Computed values

We ran MACE-MPA-0 (machine-learned potential) on Al5ZnCo4 (space group P4/mmm) and found that its Voigt–Reuss–Hill shear modulus is 48.62 GPa, its Hill Young's modulus EH is 129.7 GPa, its C11 is 244.6 GPa, its C12 is 105.0 GPa, its C13 is 105.2 GPa and its C33 is 126.6 GPa.
When GaCu2BSe2S2 (space group Ama2) is calculated with PET-MAD-S 1.6 (machine-learned potential), the Voigt–Reuss–Hill shear modulus is 36.45 GPa, the Hill Young's modulus EH is 94.70 GPa, the maximum phonon frequency at Γ (simulation cell) is 693.0 1/cm, the Cu2GaBSe4–Cu2GaBS4 mixing energy (Ama2 endmembers as reference) is 6.589 meV/atom, the νH is 0.299 and the polycrystalline P-wave velocity is 5.045 km/s.
When La3Ba3As2PSe3 (space group Cm) is calculated with MACE-MPA-0 (machine-learned potential), the Voigt–Reuss–Hill shear modulus is 30.10 GPa, the Hill Young's modulus EH is 75.28 GPa, the maximum phonon frequency at Γ (simulation cell) is 194.2 1/cm, the BaLaPSe–BaLaAsSe mixing energy (R3m endmembers as reference) is -0.005 meV/atom, the νH is 0.251 and the polycrystalline P-wave velocity is 4.159 km/s.
We ran SevenNet-l3i5 (machine-learned potential) on SnGaPdSc3 (space group I4/mmm) and found that its Voigt–Reuss–Hill shear modulus is 16.49 GPa, its Hill Young's modulus EH is 46.21 GPa, its maximum phonon frequency at Γ (simulation cell) is 220.4 1/cm, its Sc3PdGa2–Sc3PdSn2 mixing energy (P4/mmm endmembers as reference) is 2.757 meV/atom, its νH is 0.401 and its polycrystalline P-wave velocity is 4.116 km/s.
When Al4CuRu (space group P4/mmm) is calculated with PET-OMAD-S (machine-learned potential), the Voigt–Reuss–Hill shear modulus is 38.75 GPa, the Hill Young's modulus EH is 103.4 GPa, the C11 is 151.8 GPa, the C12 is 78.11 GPa, the C13 is 81.76 GPa and the C33 is 149.7 GPa.
We ran PET-OMat-S (machine-learned potential) on Hf4ZnAlN2 (space group P-6m2) and found that its Voigt–Reuss–Hill shear modulus is 82.29 GPa, its Hill Young's modulus EH is 206.4 GPa, its C11 is 260.5 GPa, its C12 is 80.47 GPa, its C13 is 89.41 GPa and its C33 is 222.5 GPa.
We ran PET-OMat-S (machine-learned potential) on NiRh3 (space group Pmmm) and found that its Voigt–Reuss–Hill shear modulus is 117.9 GPa, its Hill Young's modulus EH is 302.4 GPa, its νH is 0.283, its polycrystalline P-wave velocity is 5.829 km/s, its transverse sound velocity vt of the polycrystalline aggregate is 3.208 km/s and its ΘD (elastic) is 449.1 K.
We ran MACE-MPA-0 (machine-learned potential) on GaIn3P2Sb2 (space group P3m1) and found that its Voigt–Reuss–Hill shear modulus is 23.05 GPa, its Hill Young's modulus EH is 60.43 GPa, its C11 is 83.66 GPa, its C12 is 41.85 GPa, its C13 is 32.02 GPa and its C33 is 101.3 GPa.
When Cr3RbCs2Se6 (space group Cm) is calculated with GGA-PBEsol, the Voigt–Reuss–Hill shear modulus is 27.56 GPa, the Hill Young's modulus EH is 69.46 GPa, the maximum phonon frequency at Γ (simulation cell) is 254.0 1/cm, the largest local spin magnetic moment μ_spin is 2.991 μ_B, the RbCrSe2–CsCrSe2 mixing energy (R3m endmembers as reference) is 3.125 meV/atom and the νH is 0.260.
When TlAuTi (space group F-43m) is calculated with PET-OMat-S+D3(BJ) (machine-learned potential), the Voigt–Reuss–Hill shear modulus is 36.29 GPa, the Hill Young's modulus EH is 97.70 GPa, the C11 is 138.8 GPa, the C12 is 89.43 GPa, the C44 is 46.97 GPa and the νH is 0.346.
We ran EAM (force field) on FePdNi (space group I4mm) and found that its Voigt–Reuss–Hill shear modulus is 40.51 GPa, its Hill Young's modulus EH is 111.4 GPa, its C11 is 224.0 GPa, its C12 is 97.11 GPa, its C13 is 143.4 GPa and its C33 is 147.0 GPa.
When SrBaLi2Sb2 (space group P-3m1) is calculated with PET-MAD-S 1.6+D3(BJ) (machine-learned potential), the Voigt–Reuss–Hill shear modulus is 25.64 GPa, the Hill Young's modulus EH is 61.34 GPa, the C11 is 76.95 GPa, the C12 is 13.79 GPa, the C13 is 21.71 GPa and the C33 is 42.58 GPa.